Simulation summary

* adsorbate-free Ta(110), surface Ta atom (bonded to 10 Ta, and to 2 Cl of the adsorbate; 0.1 Å above the adsorbate-free surface's top heavy atom) beside the adsorbed product of the step HfCl4 → HfCl3* + Cl*, coverage = 0.81/nm2: RPBE ΔSCF on r2SCAN+rVV10 geometries (remark: its lab check passed, but had no case like this; the product may have lower forms) core-level Ta 4f7/2 binding energy (from the Fermi level, calibrated to one measured line) 22.26 eV, core-level Ta 4f7/2 binding-energy shift (relative to the substrate's own line) 0.69 eV
* bare cubic TaN(100), distorted, surface Ta atom (bonded to H and 5 N; 0.7 Å below the adsorbate-free surface's top heavy atom; one of 2 alike) beside intact adsorbed SiH2(NHtBu)2, coverage 0.65 per nm²: RPBE ΔSCF on r2SCAN+rVV10 geometries (remark: its lab check passed, but had no case like this; the thin slab distorts; the surface is metastable, as it has a lower form; the slab is probably too thin, so it may be 0.4 eV off; its calibration, in a metal, may not carry over) core-level Ta 4f7/2 binding energy (from the Fermi level, calibrated to one measured line) 23.58 eV